crystal & symmetry & system & method & result \\
\hline
Cd3Nb6O11 & P-3m1 & - & HSE06, on the structure from r2SCAN+rVV10, of the electrons alone, at long wavelengths & refractive index in HSE06 2.748; birefringence in HSE06 0.037 \\
tetragonal Sr$_{2}$AlO$_{4}$ & I4/mmm, No. 139 & - & DFT-r2SCAN & energy of formation -2.91 eV per atom \\
hexagonal ordered Mn$_{5}$Ge$_{1.5}$Si$_{1.5}$ & P$\bar{6}$2m, No. 189 & - & DFT-r2SCAN & volume 13.3 Å³ per atom \\
SrPdTeO6 & P312 & - & DFT-r2SCAN & electronic permittivity by r2SCAN 4.36 \\
cubic Cd$_{3}$BeTe$_{4}$ & P$\bar{4}$3m, No. 215 & temperature: 300 & DFT-r2SCAN & lattice thermal conductivity along c at 300 K by the Boltzmann equation in r2SCAN 4.69 W/(m K) \\
CuZn2GaTe4 & I-42m & - & r2SCAN+rVV10 & lattice thermal conductivity in its best direction at 300 K by the Boltzmann equation in r2SCAN 13.18 W/(m K) \\
B1 MgS & - & - & DFT-r2SCAN & lattice thermal conductivity in its best direction at 300 K by the Boltzmann equation in r2SCAN 17.02 W/(m K) \\
trigonal Y$_{2}$O$_{2}$Se & P$\bar{3}$m1, No. 164 & (01$\bar{1}$1) surface & r2SCAN+rVV10 & surface energy 0.87 J/m² \\
AlSiS & R-3m & - & phonons at Γ and the response to a field (r2SCAN+rVV10) & static permittivity, as AMSET was given it 8.4; polar phonon's effective energy 50 meV \\
rhombohedral Li$_{2}$Ca$_{2}$Cu$_{15}$ & R$\bar{3}$m, No. 166 & (01$\bar{1}$2) surface & DFT-r2SCAN & surface energy 1.29 J/m² \\
rhombohedral CdGa$_{4}$As$_{4}$S & R3m, No. 160 & - & r2SCAN+rVV10 & lattice thermal conductivity along a at 300 K by the Boltzmann equation in r2SCAN 18.92 W/(m K); lattice thermal conductivity along b at 300 K by the Boltzmann equation in r2SCAN 18.92 W/(m K); lattice thermal conductivity along c at 300 K by the Boltzmann equation in r2SCAN 9.01 W/(m K); free path beyond which half of the heat is carried at 300 K by the Boltzmann equation in r2SCAN 86.8 nm; mean lattice thermal conductivity with one isotope of each element at 300 K by the Boltzmann equation in r2SCAN 15.98 W/(m K); share of the heat-carrying phonons' scattering that is by four-phonon collisions at 300 K by the Boltzmann equation in r2SCAN 14.0 % \\
CuGeAsS & Pca21 & - & r2SCAN+rVV10 with independent particles and HSE06's gap, at long wavelengths & long-wave birefringence by independent particles 0.133; long-wave refractive index by independent particles 3.40 \\